Calculated properties

r2SCAN+D4 gives Sb2Te2S (space group R-3m) an energy of exfoliation of 16.0 meV/Å^2, a single-layer E_vac − E_VBM (E_vac − E_F for a metal) of 5.113 eV, a net sheet magnetisation of a free-standing layer of 0 μB per nm², a calculated monolayer E_g,dir − E_g of 0.19 eV and a calculated band gap shift of the free-standing single layer relative to the bulk of 0.61 eV.

r2SCAN+D4 predicts that ordered GeSe0.25S0.75 (space group P-1, triclinic) has an energy of exfoliation of 26.7 meV/Å^2 and a non-dispersion part of the exfoliation energy of 12.74 meV/Å^2.

r2SCAN+rVV10 predicts that GeSe2 (space group P42/nmc) has an energy of exfoliation of 19.6 meV/Å^2 and a non-dispersion part of the exfoliation energy of 6.14 meV/Å^2.

r2SCAN+rVV10 gives PdLaI (space group P-3m1, trigonal) an energy of exfoliation of 13.49 meV/Å^2.

r2SCAN+rVV10 gives 1T-TiS2 an energy of exfoliation of 21.3 meV/Å^2.

r2SCAN+rVV10 gives 1T-TaTe2 (space group P-3m1, trigonal) an energy of exfoliation of 23.4 meV/Å^2 and a non-dispersion part of the exfoliation energy of 6.17 meV/Å^2.

r2SCAN+D4 predicts that ZrTa2Se6 (space group C2/m) has an energy of exfoliation of 17.6 meV/Å^2 and a non-dispersion part of the exfoliation energy of 5.7 meV/Å^2.

rev-vdW-DF2 gives AgK (space group R-3m, rhombohedral) an energy of exfoliation of 10.17 meV/Å^2.